Computed values

With PBEsol ΔSCF on r2SCAN+rVV10 geometries, we obtain for a Hf atom (in C7H20HfN3; bonded to 3 N, and to 2 O of the surface) of the adsorbed product of the step O-Hf(NEtMe)3* + MeNH2 → O-Hf(NHMe)(NEtMe)2* + HNEtMe (earlier: Hf(NEtMe)4 binds at O-H and loses NEtMe as HNEtMe) on α-cristobalite SiO2 (101) with silanol number α_OH = 4.9 nm⁻² (single silanols) (areal coverage of 0.61 per square nanometer) (remark: its lab check passed, but had no case like this; its calibration, in a metal, may not carry over; the product may have lower forms; less sure for a transition metal in a compound) a core-level Hf 4f7/2 binding energy (from the vacuum level of the adsorbate-free surface, calibrated to one measured line) of 20.67 eV. Calculations on the gas-phase dissociative ionization e⁻ + Ga(vinyl)3 → Ga(vinyl)2 + C2H3⁺ + 2 e⁻ with CCSD(T)//ωB97X-D3(BJ) (remark: not checked against measurements) yield a thermochemical threshold energy at 0 K of 12.34 eV. With rev-vdW-DF2//r2SCAN+rVV10, we obtain for the reaction NH2(surface) + HBr(g) → Br(surface) + NH3(g) on restructured amorphous Si3N4 surface bearing NH2 and NH following exchange of 3.4 NH2 per nm² for bromine (1.16 nm² surface cell) (remark: not checked against measurements; a rebuilt layer, which a real surface needn't reach; its edge-sharing tetrahedra may be unusually reactive; one patch of a glass that a learned potential made) a mean reaction energy (from zero up to this coverage) of -0.32 eV and a mean reaction energy (from 2.6 per nm² up to this coverage) of -0.24 eV. Calculations on InGaZnO4:La (R3m, 25% substitution on the In site, [La] = 3.1×10²¹ cm⁻³) (layered Ga/Zn ordering, periodically repeated neutral impurities, r2SCAN lattice of the pure host crystal, spin-orbit coupling not included) with TASK on r2SCAN geometries (remark: not checked against measurements) yield a band velocity relative to the undoped band's (corrected for the array's band folding, conduction band, at the level that one electron per dopant would reach) of 1.04, a spectral weight kept by the unfolded band (conduction band, at the level that one electron per dopant would reach) of 89 %, a share of the band on La (conduction band, at the level that one electron per dopant would reach) of 0.9 % and a share of the band on the replaced atom before doping (conduction band, at the level that one electron per dopant would reach) of 5.8 %. Calculations on the gas-phase reaction Si(CH3)2(N(CH3)2)2 + Si(OCH3)(OSiH3)3 → Si(CH3)2(OCH3)(N(CH3)2) + Si(OSiH3)3(N(CH3)2) (second reactant: a molecular model of a methoxy group; surface modeled: silica) with PW6B95-D3(BJ)//ωB97X-D3(BJ) (remark: not checked against measurements) yield a reaction enthalpy at 298 K of -5.9 kJ/mol. Calculations on the reaction Pt(acac)* → Pt(CH3C(O)CHC(CH2)O)* + H* on Pt(111) (acac: acetylacetonate) with RPBE//rev-vdW-DF2 yield an activation barrier from the adsorbed reactant of 1.76 eV. With HSE06 ΔSCF on r2SCAN+rVV10 geometries, we obtain for a Si atom (bonded to 2 H and 2 Cl) of intact adsorbed SiH2Cl2 on bare amorphous InGaZnO4 (coverage 0.86 per nm²) (remark: its lab check passed, but had no case like this; one small patch, and a learned potential made the glass; at best metastable, as a reacted form is lower) a core-level Si 2p3/2 binding energy (from the vacuum level of the adsorbate-free surface, calibrated to one measured line) of 109.08 eV. Calculations on the reaction Mg* + SiF4(g) → [1 Si in Mg's place, with 2 F adsorbed]* + MgF2(g) at a top Mg atom (originally bonded to 5 O) on adsorbate-free MgO(100) (1.41 nm² surface cell) with ωB97M-V//r2SCAN+rVV10 (remark: not checked against measurements) yield a reaction energy of the conversion of 2.36 eV. With r2SCAN on PBEsol geometries, we obtain for IrAl with an amorphous structure (quenched from the melt) (remark: a learned potential made the glass) a density of states at the Fermi level of 0.41 states/(eV atom) and an energy above the Pm-3m crystal of 0.426 eV/atom. With hybrid DFT (HSE06), we obtain for an In atom occupying a W lattice site in WO3 (tungsten oxide) in P2_1/c (remark: the host's gap is unsure) a transition level above valence band (+1/0) of 1.40 eV and a transition level below conduction band (+1/0) of 1.72 eV. Calculations on the gas-phase reaction Nb(CH3)3Cl2 → Nb(CH2)(CH3)Cl2 + CH4 with transition-state theory on ωB97M-V//PBE0-D3(BJ) with Lindemann falloff (remark: this method missed its lab check on main-group rates) yield a log10 of the rate constant in s⁻¹ (300 °C, in 100 Pa of N2) of -0.6. With HSE06 on r2SCAN geometries, we obtain for a Ga atom (bonded to 5 O; 2.08 Å from the defect) at an O vacancy holding one H (charge +1; as H on metal; the missing O was bonded to 1 In and 3 Ga; nearest metals Ga at 2.1 Å, Ga at 2.1 Å, In at 2.2 Å, Ga at 2.4 Å and Ga at 3.2 Å) in amorphous In-Ga-O with In:Ga = 1:2 (remark: such values missed their lab check; a learned potential made the glass) a quadrupole coupling C_Q of ⁷¹Ga of 13.6 MHz. Calculations on the reaction Al* + 3 F* + 2 Hacac(g) → Al vacancy + AlF(acac)2(g) + 2 HF(g) at a top Al atom (originally bonded to 5 F) on five-coordinate site of α-AlF3(01-12) (1.92 nm² surface cell) with RPBE//r2SCAN+rVV10 (remark: r2SCAN+rVV10 missed its lab check on which materials etch) yield an overall reaction energy per atom removed of 2.72 eV. With ωB97X-D3(BJ), we obtain for the transition state of the gas-phase reaction Hf(CH3O)3Cp + Si(OH)2(OSiH3)2 → Hf(OSi(OH)(OSiH3)2)(CH3O)3 + CpH (singlet path; second reactant: a molecular model of a geminal silanol; surface modeled: silica) a magnitude of the imaginary frequency of 1239 cm-1 and a total Hirshfeld charge on the first reactant's atoms of 0.09 e. Calculations on HfO2 (polar orthorhombic Pca2₁) doped with Ba on 3.12% of the cation sublattice and charge-balanced by vacancies on 1.56% of O sites (epitaxial constraint: polar phase (001), biaxial strain -3%, orientation of lowest energy for this phase, 1 SQS, Hf31BaO63) with r2SCAN+rVV10 (remark: not checked against measurements) yield a shortest edge of the pseudocubic cell of 4.869 Å, a middle edge of the pseudocubic cell of 5.095 Å and a longest edge of the pseudocubic cell of 5.306 Å. With hybrid DFT (HSE06), we obtain for beryllium- and titanium-codoped wurtzite GaN, with 12.5% and 12.5% of cation sites occupied, respectively (stress-free, Ga36Be6Ti6N48 SQS supercell, one configuration) (remark: this method missed its lab check) a theoretical band gap (counting any defect levels) of 2.83 eV.